formula & system & functional & remark & result \\
\hline
HCOO on Ir(111) in the presence of preadsorbed acac (1.9 ligands/nm²) & 1.61 nm² cell, acac: acetylacetonate & r2SCAN+rVV10//rev-vdW-DF2 & the same calculation in rev-vdW-DF2 missed its lab check on clean surfaces & reaction energy to form it from the gases H2O, CH4 and H2 1.03 eV \\
NH2NH on Mo(321) in the presence of preadsorbed acac (1.8 ligands/nm²) & 1.67 nm² cell, acac: acetylacetonate & optB88-vdW//rev-vdW-DF2 & the same calculation in rev-vdW-DF2 missed its lab check on clean surfaces; the layer has a lower arrangement that the search missed & energy of formation from NH3(g) and H2(g) -0.23 eV \\